Calculations on Sr on Y's site in YAG (Y3Al5O12) (Ia-3d) with DD-RSH-CAM yield a distance from the Sr atom to its nearest neighbour, O (charge +1) of 2.39 Å, a displacement of the Sr atom from the lattice site (charge +1) of 0.05 Å, a distance from the Sr atom to its nearest neighbour, O (charge 0) of 2.37 Å, a displacement of the Sr atom from the lattice site (charge 0) of 0.05 Å, a distance from the Sr atom to its nearest neighbour, O (charge -1) of 2.42 Å and a displacement of the Sr atom from the lattice site (charge -1) of 0.00 Å.
Calculations on Sr on Dy's site in Dy2O3 (Ia-3) (on the 8a site with 6 O neighbours at a mean 2.28 Å) with HSE06 yield a distance from the Sr atom to its nearest neighbour, O (charge +1) of 2.39 Å, a displacement of the Sr atom from the lattice site (charge +1) of 0.05 Å, a distance from the Sr atom to its nearest neighbour, O (charge -1) of 2.43 Å and a displacement of the Sr atom from the lattice site (charge -1) of 0.00 Å.
Calculations on Sr_Ti in tetragonal perovskite barium titanate with HSE06 (remark: the perfect host is probably unstable at 0 K) yield a distance from the Sr atom to its nearest neighbour, O (charge 0) of 2.27 Å, a displacement of the Sr atom from the lattice site (charge 0) of 0.24 Å, a distance from the Sr atom to its nearest neighbour, O (charge -2) of 2.26 Å and a displacement of the Sr atom from the lattice site (charge -2) of 0.08 Å.